compound	space group	case	theory	remark	principal ²⁷Al hyperfine coupling of smallest magnitude [MHz]	principal ²⁷Al hyperfine coupling of second-largest magnitude [MHz]	²⁷Al principal hyperfine constant A_ii (largest in magnitude) [MHz]
wurtzite AlN	P63mc	Zn on Al's site next to a vacancy of N, charge -1, spin 1/2, about Cs symmetry, nucleus: Al with 3 N at 1.90 to 1.94 Å, 3.11 Å from the atom with the most spin, mean of 2 alike	hybrid DFT (HSE06)	the isotropic part lacks core polarization	128	130	175
corundum (alumina)	-	Ir on the Al site, charge -2, spin 1, about C3 symmetry, nucleus: Al with 6 O at 1.91 to 1.93 Å, 2.7 Å from the atom with the most spin	hybrid DFT (HSE06)	this charge is never the stable one; the isotropic part lacks core polarization	-1.86	-3.92	-3.92
HfZrO4 (HZO)	Pc	Y-Al pair (Y_{Zr}–Al_{Hf}), polar orthorhombic phase, Hf and Zr in alternate (001) planes, charge -1, spin 1/2, about C1 symmetry, nucleus: Al with 6 O at 1.91 to 2.02 Å, part of the defect, 1.93 Å from the atom with the most spin	hybrid DFT (HSE06)	this charge is never the stable one; the isotropic part lacks core polarization	-24.0	-26.9	-27.2